DFT results

| formula | case | theory | result |
|---|---|---|---|
| sapphire (Al₂O₃) | copper in an interstitial position, charge +2, spin 1/2, about Ci symmetry, nucleus: Al with 6 O at 1.81 to 1.99 Å and 1 Cu at 2.25 Å, 2.25 Å from the atom with the most spin, mean of 2 alike | PBEsol on HSE06 geometries | e²qQ/h of ²⁷Al -2.14 MHz; Voronoi spin population of the atom -0.003 electrons |
| AlN | carbon incorporated on the nitrogen sublattice, charge 0, spin 1/2, about Cs symmetry, nucleus: Al with 3 N at 1.87 to 1.92 Å and 1 C at 1.95 Å, 1.95 Å from the atom with the most spin, mean of 2 alike | HSE | e²qQ/h of ²⁷Al 4.06 MHz; asymmetry parameter η 0.30; Voronoi spin population of the atom 0.021 electrons; net p-electron spin within the atom's projector augmented-wave sphere 0.007 electrons; N_d↑ − N_d↓ in the atom's PAW sphere 0.007 electrons |